## trigonal niobium subnitride [P3̄1m, trigonal], Au hopping between interstitial positions
RPBE on r2SCAN geometries results
remark: not checked against measurements; a lower, disordered structure isn't counted
in-plane migration barrier, (001) plane: 1.08 eV
upper-bound activation energy for migration in three dimensions: 2.13 eV
highest saddle-point energy along the Au diffusion path relative to bulk Au: 7.54 eV

## Ti2AlN [P63/mmc], Cl migration by the interstitial mechanism, at the highest saddle for diffusion in three dimensions, Cl next to 3 Ti and 3 Al, host N displaced off the lattice sites
r2SCAN results
energy ħω of the lower of the two Cl modes transverse to the diffusion path (frozen lattice): 58 meV
energy ħω of the higher of the two Cl modes transverse to the diffusion path (frozen lattice): 58 meV